First-principles data

According to r2SCAN+rVV10, the reaction Si-N + H2S → Si-SH + H-N of one molecule with one Si-N bond in amorphous SiCN:H with a hydrogen content of 39 at.% (simulation cell Si36N22C28H54) (at one 1.73 Å bond picked as typical, with the attacked Si bonded to 2 N and 2 C, and the leaving N to 1 H and 2 Si at angles of 121° and 123° to the bond, with the molecule beside it, before it reacts) (remark: the glass is a bond-switching model) has an interatomic distance from the attacked Si center to the leaving-group N of 1.72 angstrom, a r(Si_attacked–S_molecule) of 4.70 angstrom, a distance of the transferred hydrogen atom from the molecule's sulfur atom of 1.34 angstrom and a distance d(N–H) between the leaving and transferred atoms of 3.42 angstrom.
According to r2SCAN+rVV10, the reaction Si-N + H2 → Si-H + H-N of one molecule with one Si-N bond in a-SiOCN (11 at.% H, Si40O40N18C10H14 supercell) (at one 1.75 Å bond picked for a low product, with the attacked Si bonded to 2 O and 2 N, and the leaving N to 3 Si at angles of 125° and 126° to the bond, in the product) (remark: the glass is a bond-switching model) has an interatomic distance from the attacked Si center to the leaving-group N of 3.39 angstrom, an interatomic distance from the attacked Si center to the attacking H of the reacting molecule of 1.47 angstrom, a distance d(H–H) between the molecule's attacking atom and the atom being transferred of 3.30 angstrom and a distance d(N–H) between the leaving and transferred atoms of 1.01 angstrom.